Simulation summary

HfSiO4 (space group I41/amd), Co on Hf's site, net spin 6 μB at charge +1 and 5 μB at charge 0; r²SCAN (remark: the same atoms are lower as another defect; the spin is unsure; one charge would lose its carrier to a band; depends on the cell's size; this method missed its lab check); (0/+1) donor level above the valence band -0.14 eV; donor ionization energy (0/+1) 6.13 eV
cubic yttrium oxide (space group Ia-3), H_i–Ca_Y complex, ground-state configuration in each charge state; HSEsol (remark: its two charges lie on unlike sites or axes; not checked against measurements); (0/+1) donor level above the valence band 0.32 eV; pressure derivative of the (+1/0) level position above the valence-band maximum -10 meV/GPa; shift per unit pressure of the (+1/0) trap depth measured from the conduction band edge, E_C − E_T 37 meV/GPa
silicon carbodiimide nitride (Si2CN4) (space group Aea2), Zr_Si; G₀W₀@r2SCAN + r2SCAN relaxation energies (remark: less sure for a partly filled d or f shell; a charge may not be stable; an unsure finite-size correction; may be too deep; the carriers may be the host's own; the host's gap may be too narrow; not converged with the cell's size; not checked against measurements); (−3/−2) triple acceptor level above the valence band 6.49 eV
zinc blende Si0.5Ge0.5, H_i–C_Si complex, chemically ordered alloy, total spin moment of 0 μ_B in the +1 charge state and 1 μ_B in the 0 charge state; r²SCAN (remark: the same atoms are lower as another defect; one charge would lose its carrier to a band; this method missed its lab check); (0/+1) donor level above the valence band -0.04 eV; donor ionization energy (0/+1) 0.82 eV